Calculated properties

## a-InGaZnO4 model prepared by cooling at 270 K/ps, O atom (bonded to 1 In, 1 Ga and 1 Zn; 3.52 Å from the defect) at an O vacancy holding two H (charge 0; as two H on metals; the missing O was bonded to 2 In, 1 Ga and 1 Zn; nearest metals Ga at 1.8 Å, In at 2.2 Å, In at 2.3 Å, Zn at 2.3 Å and In at 3.6 Å)
r²SCAN results
remark: not checked against measurements; a learned potential made the glass; with the core hole its sign may differ
initial-state O 1s core-level binding energy shift relative to the O average in the defect-free film: -0.42 eV
initial-state ΔBE(O 1s) vs. the same atom without the defect: 0.02 eV